HSE06 run on Nb3Se4 (space group C2/m) finished: calculated energy band gap = 0.00 eV; vs expt.: Nb3Se4 (Nb3Te4 type, P63/m): band gap = 0 eV (a metal, no gap)
HSE06 run on Ba3Cr2O6 (space group R-3c) finished: calculated energy band gap = 4.00 eV